We ran r2SCAN meta-GGA on monoclinic NdNbO4 in C2/c (at 300 K) and found that its lattice thermal conductivity (a) is 3.9 W/(m K), its lattice thermal conductivity (b) is 3.0 W/(m K) and its lattice thermal conductivity (c) is 4.2 W/(m K). When monoclinic K3NdAs2S8 in C2/c is calculated with r2SCAN+rVV10, the mean phonon frequency (K) is 99 cm-1, the mean phonon frequency (Nd) is 109 cm-1, the mean phonon frequency (As) is 226 cm-1 and the mean phonon frequency (S) is 222 cm-1.